Calculated properties

Q: What does DFT-HSE06 give for an O self-interstitial in c-diindium trioxide (charge -1, spin 1/2, about C1 symmetry, nucleus: In with 7 O at 2.15 to 2.42 Å, 2.15 Å from the atom with the most spin) (remark: this charge is never the stable one)?
A: The quadrupole coupling eQVzz/h of ¹¹⁵In is 152 MHz, the field-gradient asymmetry η is 0.09, the net spin on the atom (in its Voronoi cell) is -0.008 electrons, the net s spin on the atom (in its PAW sphere) is -0.006 electrons, the net p spin on the atom (in its PAW sphere) is -0.006 electrons and the net d spin on the atom (in its PAW sphere) is 0.001 electrons.